## monoclinic Sc3Zr3Ni2 [Cm, #8]
DFT-r2SCAN results
formation energy: -0.22 eV per atom

## trigonal Rb2Sc6S9 [P-31m, #162]
DFT-r2SCAN results
formation energy: -2.08 eV per atom

## hexagonal W3Sb2O12 [P6_3, #173]
r2SCAN+U+rVV10 results
formation energy: -1.96 eV per atom

## CaMgHf2N4 [P2/c]
DFT-r2SCAN results
formation energy: -1.68 eV per atom

## trigonal TbAl2Si2 [P-3m1, #164]
DFT-r2SCAN results
formation energy: -0.43 eV per atom

## monoclinic Cs2BeAlTiO4(AsO4) [Pc, #7]
DFT-HSE06 results
formation energy: -2.43 eV per atom

## tetragonal CaHg2Te [P4/mmm, #123]
r2SCAN+rVV10 results
formation energy: -0.68 eV per atom

## triclinic Hg10GeTcSe4S8 [P1, #1]
r2SCAN+rVV10 results
formation energy: -0.12 eV per atom

## tetragonal K2ScMo2O8F [P4_2/m, #84]
r2SCAN+U+rVV10 results
formation energy: -2.45 eV per atom

## triclinic Ba5Bi7O18 [P1, #1]
DFT-r2SCAN results
formation energy: -1.84 eV per atom

## tetragonal barium iodide (BaI2) [P4_2/mnm, #136]
DFT-HSE06 results
formation energy: -1.99 eV per atom
experiment: BaI2 (Pnma): formation enthalpy = -144.7 kcal/mol (298.15 K)

## rhombohedral gallium selenate (Ga2(SeO4)3) [R-3, #148]
DFT-r2SCAN results
formation energy: -1.04 eV per atom
experiment: Ga2(SeO4)3 (phase not stated): formation enthalpy = -1908.4 kJ/mol (single crystal, 298 K, solution calorimetry)

## orthorhombic CuGePS [Pca2_1, #29]
DFT-r2SCAN results
formation energy: -0.29 eV per atom

## monoclinic W5Ni2Rh2Ir7 [Pm, #6]
DFT-r2SCAN results
formation energy: -0.29 eV per atom

## trigonal NaIn7Sb7 [P3m1, #156]
r2SCAN+rVV10 results
formation energy: -0.23 eV per atom

## TlBa24N8F23 [Cm]
r2SCANh results
formation energy: -2.75 eV per atom

## trigonal TaMoC [P3m1, #156], no spin
DFT-r2SCAN results
formation energy: -0.41 eV per atom

## theta-aluminum oxide
DFT-HSE06 results
formation energy: -3.13 eV per atom
experiment: Al2O3 (corundum, R-3c): formation enthalpy = -1675.7 kJ/mol (single crystal, 298.15 K, combustion calorimetry)

## tetragonal ZnGa2GeN4 [P-42m, #111]
DFT-r2SCAN results
formation energy: -0.46 eV per atom

## rhombohedral Zr15WO9N16 [R3, #146]
DFT-PBEsol results
formation energy: -2.15 eV per atom

## cubic La3Cu3Sb4 [I-43d, #220]
r2SCAN+rVV10 results
formation energy: -0.96 eV per atom

## tetragonal AgMg2GaS4 [I-42m, #121]
DFT-r2SCAN results
formation energy: -1.14 eV per atom

## monoclinic BaZr12C9O6 [C2/m, #12]
DFT-r2SCAN results
formation energy: -1.87 eV per atom

## orthorhombic NdCuO3 [Pnma, #62]
DFT-r2SCAN results
formation energy: -2.19 eV per atom

## ZrTiN2 [R-3m]
DFT-r2SCAN results
formation energy: -1.76 eV per atom

## cubic Ac2Te2O7 [Fd-3m, #227]
DFT-r2SCAN results
formation energy: -2.19 eV per atom

## orthorhombic NdPbGe [Cmcm, #63]
DFT-r2SCAN results
formation energy: -0.65 eV per atom

## La3NiInS7 [P63]
DFT-r2SCAN results
formation energy: -1.82 eV per atom

## orthorhombic cadmium germanium arsenide (CdGeAs2) [Pna2_1, #33]
DFT-r2SCAN results
formation energy: -0.14 eV per atom
experiment: CdGeAs2 (I-42d): formation enthalpy = -64.8 kJ/mol

## trigonal Y3AgCu2Se6 [P31m, #157]
DFT-r2SCAN results
formation energy: -1.41 eV per atom

## ScZr2Pt2 [I4/mmm]
DFT-PBEsol results
formation energy: -0.92 eV per atom

## Ga8Al7Ge2SiAs14 [Fmm2]
DFT-r2SCAN results
formation energy: -0.44 eV per atom